Compound, Space group, System, Method, "Calculated direct gap E_g,dir [eV]"
ordered Na0.5Li0.5AlO2, Pc, +1% (100) biaxial strain, HSE06@PBE, 5.960